Calculated properties

At the DFT-PBE level, an isolated sheet of NbWS₂Se₂ (ε_biax = +0.75% in plane) shows a density of states within about 0.2 eV of the Fermi energy of 0.574 states/eV per atom.
According to MACE-MPA-0 (machine-learned potential), manganese zinc nitride (Mn₂Zn₂N) (Cmmm) (remark: not the ground state) has a lowest optical phonon frequency at Γ (imaginary shown as negative) of 85.33 cm-1.
At the DFT-PBE level, TaWCo₆ intermetallic (P6̄m2) (ε_biax = -1% in the (101̄0) plane) shows a cell parameter along the c axis of 4.083 Å, a density of 12.83 g/cm^3, an average distance from each atom to its closest neighbor of 2.474 Å, a shortest Ta nearest-neighbour distance of 2.542 Å, a maximum first-shell Ta–neighbour separation r_max of 2.578 Å and an out-of-plane strain ε⊥ for the (101̄0) orientation of 0.762 %.
At the PBE+D3(BJ) level, a sheet of Sb2OTe2 (+1.5% biaxial strain in its plane) shows an electron affinity of 3.69 eV.
At the PBE+D3(BJ) level, CaSnO₂I₂ (P4mm) (at 2 gigapascals) shows an atomic volume of 21.3 Å3/atom.
According to DFT (LDA), SiC (P6̄m2) has an enthalpy of formation of -0.10 eV atom⁻¹. Experiment gives SiC (cubic, beta, F-43m) a formation enthalpy of -65.3 kJ/mol (298.15 K).
According to DFT-PBE, Ti₂WAl₅ intermetallic (Pmm2) (+2% biaxial strain parallel to (001), zero out-of-plane strain) has a density of states within about 0.2 eV of the Fermi energy of 0.577 states/eV per atom.
At the DFT-PBE level, Ge shows an average distance from each atom to its closest neighbor of 2.494 Å, a lattice parameter a of 5.758 Å and an average distance from the Ge site to its 4 nearest neighbors of 2.494 Å. Experimentally, it has a = 5.66 Å (diamond, 300 K).
At the DFT-PBE level, TaNb2N3 (Cm) (+3% biaxial strain in the (001) plane) shows an atomic volume of 11.4 Å3/atom.
According to MACE-MPA-0 (machine-learned potential), VWO5 (I4mm) has an atomic volume of 17.5 Å3/atom.
According to r2SCAN+D3(BJ), lithium mercury phosphide (LiHgP) (F4̄3m) (ε_biax = +2% in the (111) plane) (remark: doubtful: the gap is so narrow that the bands may be crossed or inverted) has a calculated Eg^dir of 0.073 eV.
According to DFT-PBEsol, Sc6InN7 (R-3m) (+4.5% biaxial strain in the (0001) plane) has a total energy per atom referenced to zero strain of 62.03 meV per atom and a mean in-plane normal stress in the tension-positive convention of 18.24 GPa.